{"compound": "SiGe", "space_group": "R-3m", "system": "+1.5% biaxial strain in the (0001) plane", "method": "B1WC", "calculated energy band gap [eV]": 1.00, "experiment": "Si0.5Ge0.5 (alloy, amorphous): optical gap 1.43 eV (film, hydrogenated a-Si,Ge:H, about 50 at.% Ge, magnetron sputtered, Tauc plot)"}
{"compound": "orthorhombic CsRbSrCaAs₂", "space_group": "Pmm2", "method": "GW (G0W0 from r2SCAN)", "calculated energy band gap [eV]": 2.01}